* substitutional F at the O site in a-InGaZnO with In:Ga:Zn = 3:2:1, E_F = E_CBM, chemical potentials from ½F2 and ½O2, O site with bonds of 1.87 Å to Ga, 2.04 and 2.09 Å to Zn and 2.10 Å to In before substitution: r2SCAN (remark: a learned potential made the glass; not checked against measurements; one site in one model) defect formation energy, q = +1 -0.76 eV
* P42/nmc ZrO2 containing 6.25 cation% Si and non-compensating O vacancies on 3.12% of the O sublattice, σ = 0, single SQS configuration, Zr30Si2O62: PBEsol (remark: the same calculation in r2SCAN+rVV10 missed its lab check) mean static k value at fixed strain 41.4, minimum principal value of the static relative permittivity tensor at fixed strain 29.0, intermediate principal static κ at fixed strain 42.1, highest principal component of the static clamped-strain permittivity 53.2
* initially bare TiN(100), then modified (N replaced by O: 5.6 per nm²), recoil ejection of O from the surface, 0.71 nm² slab at 0 K, O launched along the outward normal from 0.16 Å below the top atom, 5 bonds to substrate Ti: PBEsol on r2SCAN geometries (remark: not checked against measurements) unrelaxed binding energy of O (cost of removal as a neutral atom, all atoms fixed) 8.56 eV
* (100)-oriented Cu2O carrying 5.6 OH/nm² in bridge sites (simulating copper's native oxide) relative to an amorphous SiO2 substrate carrying 4.1 OH/nm², initial uptake of tricarbonyl(trimethylenemethane)ruthenium after the inhibitor aniline (100 Pa; a full layer wherever it stays), under 10 Pa of precursor: transition-state theory on HSE06-D3(BJ)//r2SCAN+rVV10 (no better than guessing on published processes) (remark: r2SCAN+rVV10 missed its lab check on sticking probabilities; first steps on ideal surfaces, not a film's selectivity; one patch of a glass that a learned potential made; the reference surface relaxed to a lower form; the slab has a lower form; this approach missed its lab check on selectivity; uptake on oxidised Cu may be too low) log₁₀ of the uptake selectivity ratio, oxidized Cu over SiO2, at 150 °C -45.6
* InGaZnO4 (amorphous), Zn atom (bonded to 4 O; 2.94 Å from the defect) at an O vacancy holding one H (charge +1; as H on metal; the missing O was bonded to 1 In, 1 Ga and 1 Zn; nearest metals Ga at 2.0 Å, Zn at 2.0 Å, In at 2.5 Å, Zn at 3.2 Å and In at 3.4 Å): r2SCAN (remark: such values missed their lab check; a learned potential made the glass; the sign means little, as η is near 1) C_Q (e²qQ/h) of ⁶⁷Zn -19.9 MHz, quadrupolar asymmetry parameter η_Q 0.94
* dehydrated amorphous SiO2 with strained, exposed Si sites and 1.4 free OH/nm², N atom (in C3H8N; bonded to 2 C, and to Si of the surface) of reacted Hf(NEtMe)4 (split into C6H16HfN2 (on O and Si) and 2 × C3H8N (on Si)), adsorption density 0.69 nm⁻²: r2SCAN on r2SCAN+rVV10 geometries (remark: one small patch, and a learned potential made the glass; the surface is metastable, as it has a lower form; other products may be lower) Q_Bader of N (ground state) -1.58 e, q_Bader(N) with the core hole (hole charge included) -1.33 e, increase in the adsorbate's Bader electron population with the core hole (an overestimate of the charge transfer) 0.13
* amorphous In-Zn mixed oxide with a molar In-to-Zn ratio of 1:5, Zn atom (neighbours O at 1.90 and 1.93 Å; nearest metal Zn at 2.69 Å; 2.02 Å from the defect) at an O vacancy (charge +1; the missing O was bonded to 1 In and 4 Zn; nearest metals Zn at 2.0 Å, Zn at 2.0 Å, Zn at 2.0 Å, In at 2.5 Å and Zn at 2.7 Å): HSE06 on r2SCAN geometries (remark: not checked against measurements; a learned potential made the glass; it may ionize in a larger cell; the isotropic part lacks core polarization; this form is never the stable one in HSE06) zinc-67 isotropic hyperfine constant 137 MHz, ⁶⁷Zn hyperfine principal value (smallest in magnitude) 129 MHz, intermediate-magnitude principal value of the ⁶⁷Zn hyperfine tensor 134 MHz, principal ⁶⁷Zn HFCC (largest in magnitude) 148 MHz
* bare (110) face of molybdenum, reaction SiH3(NiPr2) → SiH2(NiPr2)* + H* (SiH3(NiPr2) = (diisopropylamino)silane) at a full inhibitor layer of aniline (bound by aniline → C6H6N* + ½ H2; 2.6 per nm²), surface cell area 1.54 nm², p = 10 Pa: transition-state theory on rev-vdW-DF2//r2SCAN+rVV10 (remark: not checked against measurements; a product has no bond to the surface, and might desorb; other bonds change too; with estimated vibrations) log10 of the net rate per site in s⁻¹ at 150 °C, ignoring competing reactions -12.1, log10 of the net rate per site in s⁻¹ at 250 °C, ignoring competing reactions -10.2, log10 of the net rate per site in s⁻¹ at 350 °C, ignoring competing reactions -8.8
* single Cu adatom on Ti(0001) with both in-plane lattice constants reduced by 1.5%: PBEsol (remark: the program warned about an electronic state) nearest-neighbor Ti distance at the saddle point of the minimum-barrier hop 2.50 angstrom, height above the topmost atom of the clean surface at the saddle point of the lowest-barrier hop 1.82 angstrom, abs(m_s) of the adatom from Hirshfeld partitioning, saddle point of the lowest-barrier hop 0.02 μB
* NiSi (Pnma), Co on Ni's site: r2SCAN + defect scattering theory (remark: not checked against measurements) isotropic average of the dilute-limit defect resistivity per at.% 2.24 μΩ cm per at.%, a-axis residual resistivity per atomic percent in the dilute limit 2.14 μΩ cm per at.%, dρ_0,b/dc (c → 0) 1.92 μΩ cm per at.%, c-axis residual resistivity per atomic percent in the dilute limit 2.65 μΩ cm per at.%
* substitutional Ag on the Ru site at the Σ3 (112)[1-10] symmetric tilt grain boundary of CsCl-type RuAl, solute coverage of one atom per 0.87 nm²: PBEsol (remark: not checked against measurements) solute binding energy at the most stable site relative to a substitutional site in bulk RuAl, negative if bound -0.07 eV
* R-stacked bilayer H-MoTe2 along the AbA BcB → AbA CaC sliding path, under -1% biaxial strain, stacking listed bottom to top, anions in uppercase: optB86b-vdW (remark: not checked against measurements) lattice constant (fixed at the monolayer value under this strain) 3.483 angstrom, change in the electrostatic potential offset (upper vacuum plateau minus lower) 102.0 mV, switchable vertical polarization in 2D (half the absolute difference in areal dipole density between the two states) 0.452 pC/m, monolayer 2D elastic constant C11 96.7 N/m, monolayer 2D elastic constant C12 20.7 N/m
* m-HfO2, point defect B_{i}, N↑ − N↓ equivalent to 1 μB at q = +2 and 0 μB at q = +1, higher-lying local minimum at q = +2: HSE06 (remark: one charge is never the lowest (negative U)) trap level E_t − E_v (1+/2+) 3.00 eV, trap depth E_c − E_t (1+/2+) 2.72 eV
* (110)-oriented rock-salt MgO/BeO superlattice, 1 and 1 cation planes in turn, stress-free, space group P21, pseudocubic axes a ≤ b, single domain at 0 K and fixed strain: PBEsol (remark: not checked against measurements; the rock-salt cell is probably only metastable; r2SCAN+rVV10 misses the rise in permittivity seen in real (Be,Mg)O films) min. principal dielectric constant (static) 7.11, middle eigenvalue of ε_static 8.24, largest principal zero-frequency dielectric constant 8.52
* CHC(CF3)O* dissociation into CF3CO* and CH* on Ir(211): harmonic transition-state theory on rev-vdW-DF2 (remark: this method missed its lab check on barriers) base-10 logarithm of the forward reaction rate constant in s⁻¹ at 200 °C 4.3, base-10 logarithm of the forward reaction rate constant in s⁻¹ at 300 °C 5.9, base-10 logarithm of the forward reaction rate constant in s⁻¹ at 400 °C 7.0, log₁₀(k_−1/s⁻¹), reverse step, per site with θ = 1 for each reacting adsorbate, T = 300 °C 0.5
* OH⁻ attack on cluster-modeled low-k organosilicate (Si(CH3)(OH)2-OSiH3) in water with Si-O bond rupture, explicit solvation by 3 further H2O, 1 mol dm⁻³ etchant, by an associative mechanism: ωB97M-V/C-PCM//B3LYP-D4 (remark: this method missed its lab check) Gibbs free energy of the reactant complex relative to the separated reactants at 25 °C -13.8 kJ/mol, ΔG‡(TS1) vs. separated reactants (Si–O formation, 25 °C) 43.3 kJ/mol, free energy of the adduct intermediate relative to the isolated reactants at 25 °C 23.4 kJ/mol, ΔG‡(TS2) with respect to the separated reactants for Si–O bond scission at 25 °C 35.2 kJ/mol, G_rel of the product complex (25 °C, reference: infinitely separated reactants) -16.3 kJ/mol
* 4H-SiC, Mn on C's site, 4H polytype, quasi-cubic (k) C site, charge +2, 3 unpaired electrons, Mn relaxed off the site, like an interstitial beside a vacancy, no free-carrier scattering, 1e20 defects/cm³, averaged over directions: PBEsol (partly with r2SCAN force constants) + T-matrix and Boltzmann transport (remark: the same calculation in r2SCAN missed its lab check on dopants that give free carriers; the defect's scattering is probably a little low; leaves out scattering by the defect's spin or reorientation; from a small supercell, whose images affect the defect strongly) lattice thermal conductivity κ_L at 300 K for a boundary mean free path of 20 nm 20.8 W/m-K, lattice thermal conductivity κ_L at 300 K for a boundary mean free path of 100 nm 37.9 W/m-K, lattice thermal conductivity κ_L at 300 K for a boundary mean free path of 1000 nm 59.2 W/m-K
* Rh(111) (clean surface), ordered monolayer of the thiol C4H10S (R-SH → RS* + ½ H2, R = butyl), 4.02 × 10¹⁴ molecules/cm², 1 per cell: r2SCAN+rVV10 on rev-vdW-DF2 geometries (remark: not checked against measurements) reaction energy per molecule relative to the uncoated surface and gas-phase molecules (negative = favorable) -2.44 eV, surface work function prior to functionalisation 5.24 eV
* reaction ScOF(g) → ScF(g) + O(g): r2SCAN-D4//ωB97X-D3(BJ) (remark: not checked against measurements) BDE(0 K) 6.94 eV
* an O vacancy in amorphous In-Ga-Zn oxide (In:Ga:Zn = 10:1:1), Fermi level at the conduction band minimum, against ½O2: HISS (remark: a learned potential made the glass; not checked against measurements; some of its traps are shallow in r2SCAN, and may ionise in a larger cell) SD of E_form over sites (charge state 0) 0.49 eV
* PtSi (Pnma), point defect Si_{Pt}: r2SCAN + defect scattering theory (remark: not checked against measurements; the crystal distorts easily, so it may depend on the cell) isotropic average of the dilute-limit defect resistivity per at.% 47.9 μΩ cm per at.%
* first transition state in the aqueous cleavage of the Si-O bond of Si(OH)3-OSiH3 (a cluster model of SiO2) by OH⁻ with N(CH3)4⁺, 3 further explicit waters, etchant at 1 mol/L, its parts already together, associative path; at this point: Si-O forms: ωB97M-V/SMD//B3LYP-D4 Wiberg bond index of the Si–O bond to the leaving group 0.64, IAO-derived charge of the silicon center 1.88 e, net atomic charge of the leaving O from IAO population analysis -1.03 e, Wiberg bond index (WBI) for the incipient Si–O bond 0.21
* P21/c monoclinic phase of HfO2 with Al dopants at 18.8% of cation sites and charge-neutralizing O vacancies at 4.69% of sites, σ = 0, single SQS configuration, Hf26Al6O61: LDA (remark: not checked against measurements) ⟨ε_∞⟩ 4.63
* W adatom on bare MgO(100): transition-state theory on rev-vdW-DF2 with r2SCAN+rVV10's prefactor (remark: the same calculation in r2SCAN+rVV10 missed its lab check on barriers; assumes that the spin changes freely along the path) hopping rate per path in the easiest direction at 25 °C 1.6e-06 s⁻¹, hopping rate per path in the easiest direction at 100 °C 0.0083 s⁻¹, hopping rate per path in the easiest direction at 250 °C 140 s⁻¹, hopping rate per path in the easiest direction at 400 °C 30000 s⁻¹
* Al2O3, primary Al recoil, corundum lattice, 190-atom box at 0 K, 42.8 eV transferred to an atom with 6 bonds to O, knock-on direction roughly 3° from [11-20], 29° from heading straight at a bonded atom, Al atom 4.8 Å ahead lying 0.2 Å off the initial line of flight, single simulation: r2SCAN (remark: not checked against measurements) maximum potential energy along the trajectory relative to the perfect crystal 27.67 eV
* rutile-phase TiO2 with 1 substitutional Ge on the Ti sublattice per 8-formula-unit supercell, fully strained epitaxial (101) film on MoO2, P1 phase, ideal rutile axes: LDA (remark: not checked against measurements) a-axis lattice constant 4.587 angstrom, b 4.814 angstrom, unit-cell dimension c 2.884 angstrom, V/Z 31.80 Å³, largest departure of a unit-cell angle from 90° 3.1 deg
* O2 adsorbed on Ru(0001): optB88-vdW//rev-vdW-DF2 (remark: the same calculation in rev-vdW-DF2 missed its lab check; some starts fell apart, so it may be short-lived) energy of adsorption (negative = exothermic) -1.02 eV, energy of formation from H2O(g) and H2(g) 3.75 eV
* B-Ta2O5, point defect Ba_{Ta}: HSE06 (remark: this charge state isn't settled) shortest Ba–O separation, defect charge +1 2.47 angstrom, barium displacement from the lattice site in the +1 charge state 0.98 angstrom, shortest Ba–O separation, defect charge 0 2.41 angstrom, barium displacement from the lattice site in the 0 charge state 1.00 angstrom, shortest Ba–O separation, defect charge -3 2.37 angstrom, barium displacement from the lattice site in the -3 charge state 0.52 angstrom
* saddle point for the gas-phase Zn(CH3)2 + HI → Zn(CH3)I + CH4 protonolysis reaction, reaction path with 2S+1 = 1: ωB97X-D3(BJ) r(Zn–C) for the bond being broken 2.04 angstrom, MBO(Zn–C) for the breaking bond 0.76, r(H–I) for the bond being broken 1.80 angstrom, MBO(H–I) for the breaking bond 0.61, Zn-I distance (forming bond) 2.91 angstrom, Mayer bond order (MBO) of the Zn–I bond being formed 0.32
* amorphous Ga-Zn mixed oxide with a molar Ga-to-Zn ratio of 1:5, O atom (neighbours Zn at 1.89 Å (which has 3 O), Zn at 1.99 Å (3 O), Zn at 1.99 Å (4 O), Zn at 2.05 Å (4 O); 2.97 Å from the defect) at an O vacancy (charge +1; the missing O was bonded to 5 Zn; nearest metals Zn at 2.2 Å, Zn at 2.2 Å, Zn at 2.3 Å, Zn at 2.4 Å and Zn at 2.7 Å): r2SCAN (remark: a learned potential made the glass; it may ionize in a larger cell; this form is never the stable one in HSE06) l = 0 component of the spin population in the atom's PAW augmentation sphere 0.008 electrons, l = 1 projected spin population in the atom's PAW augmentation sphere 0.045 electrons
* bare anatase TiO2(101), reaction MoO2Cl2 → MoO2Cl* + Cl* (dissociative adsorption), 1.16 nm² cell: r2SCAN+rVV10 (remark: not checked against measurements) energy of adsorption before reaction, with negative values for bound states -1.43 eV, reaction energy relative to the separated reactants -1.78 eV
* (111) surface of silicon with one Cl atop every top-layer Si atom, etch step (*Si)2SiCl2 + Cl(g) → (*Si)SiCl3 + *Si• (Cl• breaking the Si-Si back bond; once the site has reacted with 1 Cl2), 1.15 nm² surface cell: HSE06-D3(BJ)//r2SCAN+rVV10 (remark: not checked against measurements; an adsorbed atom starts beneath the surface; includes the strain of a crowded layer; without the halogen atom's spin-orbit coupling) energy of adsorption before the reaction step (negative if bound) -0.21 eV